Computed values

With HSE06 hybrid DFT, we obtain for the neutral point defect V(Te) (site 5 of 8) in ordered Cd0.5Zn0.5Te [R3m] (48-atom host supercell) a theoretical widest gap in the density of states around EF of 1.353 eV and a theoretical highest occupied to lowest unoccupied eigenvalue gap of 1.353 eV.
With r²SCAN+D3(BJ), we obtain for a 2D slab of stibnite (Sb2S3) (2 ML) a CBM depth below vacuum of 4.06 eV.